DFT results

compound	space group	system	theory	remark	e²Qq/h of ¹¹⁵In [MHz]	net unpaired spin inside the atomic Voronoi polyhedron [electrons]
bixbyite In2O3	Ia-3, no. 206	fluorine replacing oxygen adjacent to an indium vacancy defect (F_O–Vac_In), charge -1, spin 1/2, on the In site with 6 O at a mean 2.19 Å, about C1 symmetry, nucleus: In with 6 O at 2.13 to 2.26 Å, 4.76 Å from the atom with the most spin	DD-PBE0 on HSE06 geometries	this charge is never the stable one	-89.9	0.001